Simulation summary

ordered Hf0.25Ti0.75Ga (space group Pmma, no. 51); DFT-r2SCAN; PDOS(EF) of hafnium 5d orbitals per eV per atom of Hf: 0.69; PDOS(EF) of titanium 3d orbitals per eV per atom of Ti: 0.97; PDOS(EF) of gallium 4s orbitals per eV per atom of Ga: 0.025; PDOS(EF) of gallium 4p orbitals per eV per atom of Ga: 0.16
Cu2AuZn (space group P4/mmm, no. 123); DFT-r2SCAN; PDOS(EF) of copper 3d orbitals per eV per atom of Cu: 0.099; PDOS(EF) of gold 5d orbitals per eV per atom of Au: 0.090; PDOS(EF) of zinc 3d orbitals per eV per atom of Zn: 0.005
Ta6CoAs2 (space group P-62m); DFT-r2SCAN; PDOS(EF) of tantalum 5d orbitals per eV per atom of Ta: 0.86; PDOS(EF) of cobalt 3d orbitals per eV per atom of Co: 1.06; PDOS(EF) of arsenic 4s orbitals per eV per atom of As: 0.026; PDOS(EF) of arsenic 4p orbitals per eV per atom of As: 0.19
Ba2InGa4Ge3 (space group P-4m2, no. 115); DFT-r2SCAN; PDOS(EF) of germanium 4p orbitals per eV per atom of Ge: 0.17